Compound  Space group  Case  Theory  Remark  Result
AlNi  Pm-3m, #221  F at a vacancy of Ni near Ni on Al's site  r2SCAN  not checked against measurements  formation energy relative to that of off-center F on Al's site -0.63 eV
hydroxylated (-111) surface of monoclinic HfO2 (2.3 terminal OH/nm², 2.3 bridging OH/nm², 2.3 H2O/nm²)  -  Zr atom (in C6H18N3Zr; bonded to 3 N, and to 2 O of the surface) of the adsorbed product of the step O-H* + Zr(NMe2)4 → O-Zr(NMe2)3* + HNMe2, coverage 0.76 × 10¹⁴ cm⁻²  PBEsol ΔSCF on r2SCAN+rVV10 geometries  not checked against measurements; the product may have lower forms; less sure for a transition metal in a compound  core-level Zr 3d5/2 binding-energy shift (relative to Zr bonded to 4 N in gaseous Zr(NMe2)4) 0.65 eV
polar orthorhombic Hf0.5Zr0.5O2(111) thin film (space group Pca2_1) with platinum (111) top and bottom electrodes shorted together  -  6 cation planes thick, ordered alloy, fcc Pt strained to fit the film, abrupt single-domain model, polarization counted from cubic fluorite, with Ta in place of all the outermost cations and 1/2 O added for each outermost cation at its top interface, at the bottom electrode  PBEsol with a finer k-mesh on r2SCAN+rVV10 geometries  the same calculation in r2SCAN+rVV10 missed its lab check; an electrode reconstructed; includes any change in the interface's bonding  change in the electron barrier on polarization switching (pointing away from the electrode minus toward it) -0.06 eV
substitutional indium on an hafnium site in a-Hf41Si11N48  -  averaged over sites  PBEsol on r2SCAN geometries  not checked against measurements; a learned potential made the glass; other atoms move most in some hops; some hops end in hardly any well; some hops differ from the host atom's; sites were chosen for an easy hop of the host's atom  activation energy of the vacancy hop relative to Hf's own (barrier difference less binding) -1.42 eV
wurtzite AlN  P63mc  Ca on Al's site next to Zr on Al's site, charge -1, spin 1/2, about Cs symmetry, nucleus: Ca with 4 N at 2.19 to 2.26 Å, part of the defect, 3.23 Å from the atom with the most spin  r2SCAN on HSE06 geometries  -  quadrupole coupling eQVzz/h of ⁴³Ca -1.24 MHz; net spin on the atom (in its Voronoi cell) 0.030 electrons
a parallel bilayer of GaSe-type AlSe in AbbA BccB stacking  -  sites lettered from the bottom, anions in capitals  rev-vdW-DF2 with spin-orbit coupling  not checked against measurements  mean electrostatic potential at the upper layer's atoms minus the lower's -2.9 mV
Nb2N  P-31m, #162  Ta_Nb  r2SCAN  -  Bader charge of Ta 0.87 e; magnetic moment of Ta 0 μB; relaxation volume -0.3 Å³; shortest Ta-N distance 2.15 Å
O vacancy near the interface of SiO2 on the polar faces of GaN  -  3.0 Å into the amorphous SiO2 from interface 1, the Ga face, (0001), of GaN against SiO2, total charge 0, reaction: among the atoms of Si-Si + a free H atom, a step that breaks Ga-O and forms Si-H  HSE06  one path at one site in one model; a more direct path may be much lower; the start was held apart, and is no minimum; a doubtful saddle; no saddle lies above both ends; not checked against measurements  forward barrier 0.00 eV
α-PbO2-type TiO2 supercell of 16 formula units with 2 Ti replaced by La and another 1 by W  -  lowest-energy config. found, stress σ = 0, s.g. P1  r2SCAN+rVV10  not checked against measurements; the α-PbO2-type cell is partly reconstructed; the α-PbO2-type cell's phonons weren't tested  shortest lattice constant 4.641 Å; middle lattice constant 5.169 Å; longest lattice constant 5.585 Å; volume per formula unit 33.43 Å³; largest displacement from an ideal site 0.77 Å
oxidation of the Si-Si bond in the silicon cluster model Si(SiH3)(OH)2-SiH3 by HOCl in aqueous solution  -  3 additional explicit water molecules, 1 M etchant, single-step oxidation  DLPNO-CCSD(T)/CBS//B3LYP-D4 plus ωB97M-V/SMD solvation  this method missed its lab check  Gibbs energy of the reactant complex relative to the separated reactants (25 °C) 23.6 kJ/mol; Gibbs energy of the transition state relative to the separated reactants (2 Si-O bonds form, Si-Si breaks, O-Cl breaks and 2 H transfers, 25 °C) 84.3 kJ/mol; Gibbs energy of the product complex relative to the separated reactants (25 °C) -461.7 kJ/mol
interfacial In dangling bond backed by two P and one O, with H added, in HfO2 on In-terminated InP(001)  -  in InP, 1.0 Å from the lower cation-terminated InP(001)/HfO2 interface (no. 2)  HSE06  one site in one model; a lower structure may be missing; a form with H as a separate proton is probably lower; not checked against measurements  binding energy (positive if bound) relative to a free H atom (Fermi level at the VBM of InP) 0.52 eV
Cl on O's site in amorphous Ga-Zn oxide (Ga:Zn = 5:1)  -  at an O site originally bonded to Ga at 1.85 Å, Ga at 1.85 Å, Ga at 1.89 Å  HSE06 (relaxed in HSE06)  a learned potential made the glass; not checked against measurements; one site in one model; a lower form of another sort isn't counted  Fermi level, counted upwards from the conduction band minimum, at which the ion takes two electrons and parts into a neutral O vacancy and a distant ion (charge +1) -0.63 eV